First-principles data

lawrencite (ferrous chloride) by BEEF-vdW => unit-cell edge length a 3.595 angstrom, unit-cell parameter c 18.450 angstrom; vs lab value: a = 3.58, c = 17.55 Å (CdCl2 type, X-ray powder diffraction)
Cs2W3O9(TeO3) (space group P63) by r²SCAN0, Reuss's bound, as under hydrostatic pressure => incompressibility 47 GPa